According to r2SCAN+rVV10, the LiGe2Br5(010) surface (space group Imm2, no. 44) has a surface energy σ of 0.12 J m⁻².
At the r2SCAN level, the (11-20) surface of Li2CN2 (space group R-3) shows a surface energy σ of 0.44 J m⁻².
At the r2SCAN level, the Ir2B3(10-13) surface (space group P63/mmc, no. 194) shows a surface energy σ of 1.83 J m⁻².
According to r2SCAN, the BaSr2PN(11-23) surface (space group P63/mmc, no. 194) (remark: perhaps lowered by a distortion) has a surface energy σ of 0.65 J m⁻².
According to r2SCAN, the (105) surface of VMo4GeB2 (space group I4/mcm) has a surface energy σ of 2.90 J m⁻².
According to r2SCAN, the chalcopyrite CdSnP2(213) surface (space group I-42d, no. 122) (remark: may be polar) has a surface energy σ of 0.83 J m⁻².
According to r2SCAN, the (210) surface of Co4PtGa5 (space group P4/m) has a surface energy σ of 1.47 J m⁻².
According to r2SCAN, the WBO4(010) surface (space group Amm2, no. 38) has a surface energy σ of 0.50 J m⁻².
At the r2SCAN level, the In4Bi3(321) surface (space group I-43d, no. 220) shows a surface energy σ of 0.35 J m⁻².
At the r2SCAN level, the Rb3ReO5(201) surface (space group P-421m, no. 113) shows a surface energy σ of 0.34 J m⁻².
At the r2SCAN level, the CuAl2Si2As5(310) surface (space group P1, no. 1) (remark: may be polar) shows a surface energy σ of 0.86 J m⁻².
According to r2SCAN, the Sr3GeN2(201) surface (space group P4/mbm, no. 127) has a surface energy σ of 0.69 J m⁻².
According to r2SCAN, the monoclinic wolframite ScNbO4(111) surface has a surface energy σ of 1.27 J m⁻².
At the r2SCAN level, the HfCu(102) surface (space group P4/nmm, no. 129) shows a surface energy σ of 1.97 J m⁻².
At the r2SCAN level, the LiCuTe(100) surface (space group F-43m, no. 216) shows a surface energy σ of 0.61 J m⁻².
According to r2SCAN+rVV10, the KAcS2(100) surface (space group Fd-3m, no. 227) has a surface energy σ of 0.50 J m⁻².
According to r2SCAN, the (101) surface of KTh2Si6N11 (space group P4bm) has a surface energy σ of 1.79 J m⁻².
At the r2SCAN level, the Ga2AlAs3(223) surface (space group C2, no. 5) shows a surface energy σ of 0.77 J m⁻².
At the r2SCAN+rVV10 level, the (101) surface of POBr (space group P212121) shows a surface energy σ of 0.13 J m⁻².
At the r2SCAN level, the (10-13) surface of Cr3Tc2C4 (space group P63/mmc) (no spin) shows a surface energy σ of 3.38 J m⁻².
At the r2SCAN+rVV10 level, the CuGaSi2As4(110) surface (space group I-4, no. 82) (remark: may be polar) shows a surface energy σ of 0.96 J m⁻².
According to r2SCAN+rVV10, the (0001) surface of LiPt2 (space group R-3m) has a surface energy σ of 0.88 J m⁻².
According to r2SCAN, the YMnCu4(111) surface (space group F-43m, no. 216) has a surface energy σ of 1.47 J m⁻².
At the r2SCAN+rVV10 level, the (010) surface of Bi2OI4 (space group P-1) shows a surface energy σ of 0.17 J m⁻².
According to r2SCAN+rVV10, the Cs2Sn2Te5(111) surface (space group C2/c, no. 15) has a surface energy σ of 0.21 J m⁻².
At the r2SCAN level, the V2Mo3(10-10) surface (space group R-3m, no. 166) shows a surface energy σ of 3.25 J m⁻².
According to r2SCAN, the (210) surface of GdTiNbO6 (space group Pna21) has a surface energy σ of 1.03 J m⁻².
At the r2SCAN+rVV10 level, the OsSiTe(001) surface (space group P21/c, no. 14) shows a surface energy σ of 1.47 J m⁻².
According to r2SCAN, the ErMg2S3(10-11) surface (space group P-3m1, no. 164) has a surface energy σ of 0.68 J m⁻².
At the r2SCAN+rVV10 level, the (010) surface of CdAsP (space group I212121) (remark: may be polar) shows a surface energy σ of 0.79 J m⁻².
At the r2SCAN level, the Cu3GeSe4(110) surface (space group I-42m, no. 121) shows a surface energy σ of 0.49 J m⁻².
According to r2SCAN, the TbReCo(101) surface (space group Imma, no. 74) has a surface energy σ of 1.75 J m⁻².